First-principles data

compound; space group; system; theory; mean outward shift of the defect site's first shell of neighbours [Å]; largest shift of a host atom [Å]
Pt3RuLa2P4; #115; neutral La vacancy (V(La)), 30-atom simulation cell; r2SCAN; -0.020; 0.084
SnBa3N; #194; neutral Ba vacancy (V(Ba)), 30-atom simulation cell; r2SCAN; 0.255; 0.287
Pt9MnLa2; #123; neutral Mn-on-Pt antisite defect (Mn(Pt)) (site 1 of 4), 24-atom simulation cell; PBEsol; -0.031; 0.050
Cd5SSe3Te; #8; neutral S-on-Se antisite defect (S(Se)) (site 2 of 3), 30-atom simulation cell; HSE06; -0.085; 0.085
Al4Rh3; #166; neutral Rh vacancy (V(Rh)) (11-fold site), 28-atom simulation cell; r2SCAN; 0.032; 0.178
Zn2Cu2La; #139; neutral Zn vacancy (V(Zn)), 25-atom simulation cell; r2SCAN; -0.052; 0.271
InNi6Ta; #123; neutral In-on-Ta antisite defect (In(Ta)), 32-atom simulation cell; r2SCAN; 0.042; 0.046
Cd5S3Te2; #8; neutral S vacancy (V(S)) (site 2 of 3), 30-atom simulation cell; HSE06; -0.175; 0.745